First-principles data

Ba3Sr3Ge2S2 [P-4m2], on the lattice of Ba3Sr3Pb2S2 by PBE0 -> theoretical VBM–CBM gap 0.64 eV
Li2MnF5 [C2/c], +2% uniaxial strain along [010] by CHGNet 0.3.0 (machine-learned potential) (remark: not the ground state) -> strain energy 0.722 meV atom⁻¹, σ (uniaxial, tension positive) 0.948 GPa
TaHfN2 [P4/mmm] by PBE -> average volume per atom 11.0 Å^3/atom
Sr2ZrTiO6 [P4/mcc], +3% biaxial strain in the (001) plane, other dimensions held by PBEsol -> strain energy 23.82 meV atom⁻¹, ⟨σ∥⟩ (tension positive) 9.679 GPa